DFT results

ordered Sn0.5Ge0.5O2 (I41md) by optB88-vdW → energy of mixing from GeO2 and SnO2 in the P42/mnm structure 44.82 meV/atom
ordered Sn0.25Ge0.75O2 (Immm) by DFT-HSE06 → energy of mixing from GeO2 and SnO2 in the P42/mnm structure 42.06 meV/atom